Calculated properties

LiNbB4 (space group P6/mmm) / r2SCAN / ρ<sub>calc</sub> 4.26 g/cm³ / decomposition energy (negative if stable) 36 meV atom⁻¹ / cohesive energy 5.98 eV per atom / Fermi-level density of states 0.10 per eV per atom